| Compound | Symmetry | Functional | Result | expt. |
|---|---|---|---|---|
| LaBeSiH | #129 | DFT (r2SCAN) | density 4.69 g/cm³; energy above competing phases 26 meV/atom; cohesive energy 4.27 eV/atom; states at Fermi level 0.17 per eV per atom | - |
| Rb3BrF | #156 | rev-vdW-DF2 | density 2.98 g/cm³; energy above competing phases 79 meV/atom; states at Fermi level 0.19 per eV per atom | - |
| NbSb | P-6m2 | r²SCAN+rVV10 | density 8.49 g/cm³; cohesive energy 5.04 eV/atom; states at Fermi level 0.212 per eV per atom | - |
| HfBe2 | Fd-3m | DFT (r2SCAN) | density 8.45 g/cm³; energy above competing phases 98 meV/atom; cohesive energy 4.76 eV/atom; states at Fermi level 0.42 per eV per atom | HfBe2 (P6/mmm): density = 8.322 g/cm³ (X-ray density) |